Compound & Space group & System & Functional & Remark & Result & observed \\
\hline
monoclinic CuSe$_2$Cl & P2$_1$/c & 2D slab, 5-layer slab & PBEsol+D3 & - & ionization energy 5.56 eV & - \\
zinc-blende Si$_{0.5}$Ge$_{0.5}$ & - & vanadium atom occupying a silicon lattice site, 1 out of 27 & HSE03 & - & theoretical widest band gap in the vicinity of the Fermi level 0.817 eV & Si0.5Ge0.5 (alloy, amorphous): optical gap 1.45 eV (film, hydrogenated a-Si,Ge:H, about 50 at.% Ge, glow discharge, Tauc plot) \\
tetragonal FeTi$_2$(110) slab & I4/mmm & 12.5 Å thick film & DFT-LDA & - & work function 4.18 eV & - \\
hexagonal Al$_3$PdCa$_2$ & P6$_3$/mmc & - & DFT (PBEsol) & - & electronic density of states near the Fermi level (within about 0.4 eV) 0.422 states/eV per atom & - \\
orthorhombic Bi$_2$ZnRa$_2$ & Ibam & - & PET-MAD-S 1.6 (machine-learned potential) & - & G$_{VRH}$ 15.18 GPa; aggregate Young's modulus Y (VRH) 39.31 GPa; ν$_{VRH}$ 0.295; polycrystalline P-wave velocity 2.606 km/s; transverse acoustic velocity v$_T$ in polycrystalline form 1.406 km/s; Debye temperature Θ$_D$ from the average sound velocity 136.1 K & - \\
Mn2VS4 & C2/m & (001) surface, 15.6 Å film & r2SCAN meta-GGA & - & electronic density of states near the Fermi level (within about 0.2 eV) 0.430 states/eV per atom; spin polarization near E$_F$ 99.93 %; largest atomic spin magnetic moment 4.159 μ_B & - \\
orthorhombic ordered Sn$_{0.75}$Ge$_{0.25}$Se & Pmn2$_1$ & arsenic atom occupying a selenium lattice site (As$_{Se}$) (site 2 of 3), 1 out of 16 & HSE06 hybrid DFT & - & theoretical widest band gap in the vicinity of the Fermi level 0.423 eV; theoretical ε(lowest unoccupied) − ε(highest occupied) 0.000 eV & - \\
Nb2PtPd9 & P4/mmm & neutral Nb vacancy, 24-atom cell & HSEsol & doubtful & electronic density of states near the Fermi level (within about 0.4 eV) 0.457 states/eV per atom & - \\
tetragonal CuPd$_9$Pt$_2$ & P4/mmm & cadmium atom occupying a palladium lattice site (Cd$_{Pd}$) (site 4 of 4), 5.56% Cd-doped & DFT (PBEsol) & - & electronic density of states near the Fermi level (within about 0.4 eV) 1.348 states/eV per atom & - \\
tetragonal FeMnLaSi$_2$(100) slab & I-4m2 & 5.9 Å thick film & HSEsol & - & work function 3.77 eV & - \\
orthorhombic ordered Sn$_{0.25}$Si$_{0.25}$Ge$_{0.5}$ & Pmm2 & neutral vacant germanium site (Va$_{Ge}$) (site 3 of 6), supercell of 32 atoms & HSE06 hybrid DFT & - & theoretical ε(lowest unoccupied) − ε(highest occupied) 0.000 eV; largest atomic spin magnetic moment 0.000 μ_B & - \\
SrScCuTe3 & P21/m & (010) surface, 6.3 Å film & HSE06 hybrid DFT & - & E$_{vac}$ − E$_{CBM}$ 3.51 eV & - \\
Fe4Al3B2 & P4/mmm & Si substituting for Al (next to 2 Al, 4 B and 8 Fe), 1 in 12 & r2SCAN meta-GGA & - & electronic density of states near the Fermi level (within about 0.4 eV) 0.341 states/eV per atom & - \\
orthorhombic In$_3$Zn$_3$Sc$_2$ & Pmmm & niobium atom occupying a scandium lattice site (Nb$_{Sc}$), 12.5% Nb-doped & r2SCAN meta-GGA & - & electronic density of states near the Fermi level (within about 0.4 eV) 0.391 states/eV per atom & - \\
MgTa4Rh5 & P4/mmm & neutral Rh-on-Mg antisite, 40-atom cell, from the pure elements & PET-MAD-S 1.6 (machine-learned potential) & - & ΔE$_f$ 1.20 eV & - \\
CuAu3Ag2In4Sn2 & Fmm2 & - & HSE06 hybrid DFT & - & formation energy per atom -0.10 eV atom⁻¹ & - \\